Simulation summary

Ti4CoGa3 (space group Pmm2, orthorhombic)
functional: r²SCAN
Ti 3d orbital occupancy per atom: 2.9
band center ε_3d − E_F of occupied Ti states: -1.58 eV
Co 3d orbital occupancy per atom: 7.8
band center ε_3d − E_F of occupied Co states: -2.34 eV
Ga 4s orbital occupancy per atom: 1.1
band center ε_4s − E_F of occupied Ga states: -6.94 eV